| formula | system | theory | remark | adsorption energy of the reacted state relative to the gas-phase molecule (negative if exothermic) [eV] |
|---|---|---|---|---|
| HI on an amorphous Al2O3 film surface with [OH] = 7.2 nm⁻² | coverage 0.90 per nm², reacted: split into I (unbound) and H (on O), 1 I-H bond opened | rev-vdW-DF2//r²SCAN+rVV10 | not checked against measurements; one small patch, and a learned potential made the glass; the surface is metastable, as it has a lower form; other products may be lower | -1.19 |